Crystal, Symmetry, Functional, Result
Pd14CuBi, Amm2, DFT (r2SCAN), abs(CQ) for Bi 97.6 MHz; highest pure quadrupole resonance frequency of bismuth 16.0 MHz
hexagonal Nb5Ge3, -, DFT (r2SCAN), "ħω_p (intraband, unscreened) 2.21 eV; minimum principal-axis bare plasma energy ħω_p,min 1.94 eV; lowest volume plasmon energy Ep 20.19 eV; total solar absorptance of an opaque surface 43 %; VLT (10 nm film) 21 %; hyperbolic window width 0.00 eV"